Simulation summary

The (11-20) surface of Cs2PbF6 [P-3m1] (9.6 Å film) was studied in HSE06, where its average nearest-neighbor distance equals 2.273 Å, its film thickness (nucleus to nucleus) equals 9.237 Å and its minimum nearest-neighbour distance equals 2.027 Å.
Within PBEsol, Al substituting for Ga (site 4 of 8) in monoclinic Ga2AsSb [#8] (1/24 substitution) is found to have a substitution energy of -0.01 eV.
rhombohedral Y8Si3PTe4 [#166] was studied in HSE06, where its density of states N(E) averaged over approximately E_F ± 0.4 eV equals 0.173 states/eV per atom.
Within PBEsol, trigonal Ni6MnTiSc4 [#164] is found to have a volumetric mass density of 6.263 g/cm³, an average nearest-neighbor distance of 2.566 Å, a lattice parameter along the a axis of 4.981 Å, a lattice parameter c of 7.831 Å, an avg. distance from Mn to its 6 NNs of 2.450 Å and an avg. distance from Ti to its 6 NNs of 2.449 Å.
A film with its surfaces parallel to the (110) planes of CuLa3O6 (ca. 10 Å thick, in the ordered crystal's own setting) was studied in HSE06, where its computed bandgap energy equals 2.22 eV.
Within rVV10, V substituting for Ta (next to 1 S and 5 Se) in TaWSSe3 [Cm] (1 in 4) is found to have a lattice parameter along the a axis of 26.47 Å, a b-axis lattice constant of 3.379 Å, a lattice parameter c of 5.846 Å, an average of the 6 shortest interatomic distances from the doping site of 2.539 Å and a change in cell volume per atom of -0.914 %.
Within PBEsol, ScZr4N4 [I4/m] is found to have an average volume per atom of 13.1 Å^3/atom.
The (001) face of tetragonal ZrHf4C5 [#87] (9.2 Å thick layer) was studied in HSE06, where its density of states N(E) averaged over approximately E_F ± 0.2 eV equals 0.087 states/eV per atom.
Re substituting for Ir in tetragonal IrNb [#123] (1/16 substitution) was studied in HSE06 (remark: doubtful: it includes the strain energy of another functional's geometry), where its substitution energy equals 1.86 eV.
Sb substituting for Si (4-fold site) in tetragonal Pt2ScSi2 [#129] (1/16 substitution) was studied in r2SCAN, where its density of states N(E) averaged over approximately E_F ± 0.4 eV equals 0.411 states/eV per atom.
Within PBEsol, the (11-20) surface of BaCaIrGa [R3m] (6.5 Å film) is found to have a surface energy of 0.75 J m⁻².
Within HSE06, S substituting for Br (site 1 of 3) in orthorhombic Tl4KBr5 [#71] (1/15 substitution) is found to have a computed width of the largest electronic gap close to E_F of 2.737 eV and a computed E_LUMO − E_HOMO of 0.000 eV.
Within r2SCAN, Nb4W2Mo3 [P-3m1] is found to have an E_f of -0.09 eV/atom.
A neutral missing Rb atom (8-fold site) in triclinic AgRb2AsS4 [#2] (32-site supercell) was studied in r2SCAN, where its mean radial displacement of the defect's first coordination shell (positive outward) equals 0.056 Å and its greatest distance moved by any host atom equals 0.557 Å.
Within r2SCAN, orthorhombic Ga2BN2As [#44] is found to have a CBM effective mass of 0.19 mₑ.
Within GAM, a neutral native Cl interstitial in triclinic CrRbCl3 [#2] (30-atom simulation cell, with respect to the elemental phases) (remark: not the ground state; doubtful: it includes the strain energy of another functional's geometry) is found to have a defect formation energy of -0.36 eV.